| formula | symmetry | functional | mean atomic volume [A^3/atom] |
|---|---|---|---|
| MnPt2Se6 | C2/m | r2SCAN+rVV10 | 22 |
| BaSrPt2Ga4 | Amm2 | r²SCAN | 23 |